First-principles data

According to DFT-r2SCAN, a neutral Cu vacancy in CuInSn2O6 in R3 (40-atom cell, from the pure elements) (remark: doubtful: it includes the strain energy of another functional's geometry) has a formation enthalpy of 0.26 eV. According to DFT-PBE, fluorine substituting for oxygen (next to 4 Be) in orthorhombic Be₃CuO₄ in No. 38 (1 in 16) has a substitution energy of -1.50 eV.